Within rev-vdW-DF2, the reaction Mo(CH2CHCHCH2)3* → Mo(CH2CHCHCH2)2* + CH2CHCHCH2* on Mo(110) precovered with 11.4 H per nm² (1.75 nm² cell) (remark: this method missed its lab check on clean surfaces' barriers; the barrier may be far too high, as the path may not begin at the reactant's lowest pose) is found to have an intrinsic activation energy of the surface step, from the adsorbed reactant of 1.51 eV and a TS energy vs. gas-phase reactant of -1.67 eV.
Li solute in purple plague (AuAl₂) (Fm3̄m, no. 225) (rich limits from the elemental reference phases or the onset of spontaneous vacancy formation, neglecting secondary compound phases) was studied in optB86b-vdW on r2SCAN geometries (remark: the same calculation in r2SCAN missed its lab check), where its equilibrium Ea for Al-vacancy-assisted diffusion from the ground-state site, Au-rich equals 1.98 eV and its activation energy for Al-vacancy-mediated diffusion at equilibrium under Al-rich conditions, referenced to the most stable site equals 2.64 eV.
ZnTe (F-43m) with Ga on 1.56% of the Zn sites (2.8×10²⁰ cm⁻³) (periodic array of neutral dopants, at the undoped r2SCAN+rVV10 lattice, no spin-orbit coupling) was studied in LAK on r2SCAN geometries (remark: not checked against measurements; the conduction band edge is ill-defined), where its minority-spin energy shift of the lowest split CBM component (doped minus undoped) equals -0.235 eV, its spectral weight of the lowest component of the split conduction band minimum in the minority-spin channel equals 28 %, its minority-spin CB edge shift (doped − undoped), second-lowest split level equals 0.050 eV and its share of the conduction-band-edge spectral weight in its second-lowest split component (minority spin) equals 70 %.
Within DFT-LDA, Sr,Mo co-doped antipolar orthorhombic Pbca HfO₂ with 6.25% Sr and 6.25% Mo on the cation sites (cell and ions relaxed to zero stress, single Hf₂₈Sr₂Mo₂O₆₄ SQS cell) (remark: not checked against measurements) is found to have an energy difference from the polar Pca2_1 phase, E − E(Pca2_1) of -14.8 meV per formula unit.
Within transition-state theory on rev-vdW-DF2 with r2SCAN+rVV10's prefactor, a single Ir adatom on monolayer MoSe2 (remark: the same calculation in r2SCAN+rVV10 missed its lab check on barriers) is found to have a hopping rate per path in the easiest direction at 25 °C of 1e-06 s⁻¹, a hopping rate per path in the easiest direction at 100 °C of 0.0065 s⁻¹, a hopping rate per path in the easiest direction at 250 °C of 140 s⁻¹ and a hopping rate per path in the easiest direction at 400 °C of 36000 s⁻¹.
Within r2SCAN ΔSCF, the metal atom (of those within 4 Å) whose 1s level changes most at interstitial H (charge +1) in amorphous 3:1:1 indium-gallium-zinc oxide (remark: not checked against measurements; a learned potential made the glass; some sites include a lasting rearrangement of the glass) is found to have a dispersion (1 s.d.) of zinc 2p core-level shifts among the 6 such sites occupied by zinc of 0.09 eV.
Within DFT (r2SCAN), a Zn atom (bonded to 4 O; to 5 O without the defect; 3.92 Å from the defect) at an O vacancy (charge +2; the missing O was bonded to 2 In and 2 Zn; nearest metals Zn at 1.9 Å, In at 1.9 Å, Zn at 2.0 Å, In at 2.5 Å and Zn at 3.0 Å) in non-crystalline In-Zn oxide of metal composition In:Zn = 1:2 (remark: not checked against measurements; a learned potential made the glass; without the cell's charged background, about 0.2 eV higher per unit of positive charge; with the core hole its sign may differ) is found to have an initial-state Zn 1s core-level binding energy shift relative to the Zn average in the defect-free film of 0.41 eV and an initial-state Zn 1s core-level shift (CLS) from the same atom's binding energy in the pristine structure of 0.42 eV.
Within DD-r2SCAN, a complex of substitutional silicon on the aluminum site and an aluminum vacancy in aluminum nitride (AlN) (spin state with total moment 2 μB for defect charge 0 and 1 μB for defect charge -1) (remark: such values missed their lab check) is found to have an Eem for electron capture at q = 0 (vertical, if radiative) of 3.25 eV, a vertical photoionization energy for electron emission from charge state -1 of 4.87 eV, a vertical emission energy for radiative hole capture at charge state -1 of 1.77 eV and an E_opt (vertical), hole photoionization to the valence band from charge 0 of 3.40 eV.